Calculations on tetragonal Fe2Co3Ni3 [P-4m2, tetragonal] with WC yield a D(E) averaged from about 0.4 eV below to about 0.4 eV above EF of 0.896 states/eV per atom, a spin polarisation near the Fermi level of -37.91 % and a largest local magnetic moment (spin contribution) of 2.690 Bohr magnetons.